First-principles data

formula  symmetry  method  computed band gap [eV]
AgInBr2I2  P1  DFT-LDA  1.86